Calculated properties

Ru2CoNiSi8 in R3m, #160 / GGA-PBE / formation energy: -0.35 eV per atom
Mo4S5Te3 in Pm / DFT-LDA (remark: doubtful: the gap is so narrow that the bands may be crossed or inverted) / calculated band gap: 0.13 eV
WSTe in R3m, #160 / r2SCAN+D3(BJ) / volume: 21.2 Å³ per atom
CoPtB in Fmmm / r2SCAN meta-GGA (remark: doubtful: it includes the strain energy of another functional's geometry) / formation energy: 0.01 eV per atom